DFT results

Q: What does r²SCAN+rVV10 on r²SCAN geometries give for the recoil ejection of Cl from the surface of Cl-modified Si(100) (13.5 Cl atoms/nm² added to the clean p(2×2) buckled-dimer surface) (momentum imparted along the outward normal to the topmost atom, Cl, held to the surface by 1 Cl-Si bond, 1.18 nm² surface cell at 0 K) (remark: the same calculation in r2SCAN missed its lab check on differences between elements' cohesive energies)?
A: The unrelaxed binding energy of Cl (cost of removal as a neutral atom, all atoms fixed) is 4.43 eV.